With hybrid DFT (HSE06), we obtain for a (100)-oriented surface of strontium gold phosphide (SrAuP) (Immm) (4.3 Å thick film) an electron affinity of 2.8 eV.
With DFT (r2SCAN), we obtain for the orthorhombic LaO₃Yb (100) surface (Pnma) (9.0 Å thick film) (remark: 4f levels left out) an electron affinity of 1.9 eV.
Calculations on the (010) surface of Sc2Ga3AlN6 (Cmmm) (12.8 Å film) with hybrid DFT (HSE06) yield an electron affinity of 2.7 eV.
With DFT (LDA), we obtain for a free-standing 2D crystal of SiTe (Cmc2₁) (3-layer) an electron affinity of 4.3 eV.